Zr at the Σ3 (112)[1-10] symmetric tilt grain boundary in fcc Cu, substituting for Cu 2.0 Å from the boundary plane, one solute atom per 0.63 nm² | r²SCAN (remark: this method missed its lab check) | segregation energy ΔE<sub>seg</sub> from a bulk Cu substitutional site (negative if bound): 0.02 eV